Simulation summary

Crystal, Symmetry, Theory, Result
L10 GaTi, P4/mmm, GGA-PBE, volume 15.8 Å³/atom
tetragonal sodium tantalate, -, PET-OMAD-S+D3(BJ) (machine-learned potential), shear modulus (Hill average) 112.5 GPa; Young's modulus (Hill average) 269.6 GPa; elastic constant C11 235.4 GPa; elastic constant C12 83.59 GPa; elastic constant C13 64.34 GPa; elastic constant C33 498.6 GPa
CoTi, P4/nmm, GGA-PBE, volume 13.6 Å³/atom
Hf2S3Se, P3m1, PBE+D3(BJ), shear modulus (Hill average) 27.88 GPa; Young's modulus (Hill average) 67.53 GPa; elastic constant C11 138.0 GPa; elastic constant C12 26.19 GPa; elastic constant C13 8.69 GPa